Calculated properties

r²SCAN on r²SCAN+rVV10 geometries gives an F atom (bonded to Mo; F-Mo 1.86 Å) of intact adsorbed MoF6 on hydroxylated (010) face of beta-Ga₂O₃ bearing 5.8 terminal and 5.8 bridging OH groups per square nanometer (coverage 0.73 per nm²) (remark: at best metastable, as a reacted form is lower; a bond of the surface opens) a net Bader charge of the fluorine atom in the ground state of -0.55 e.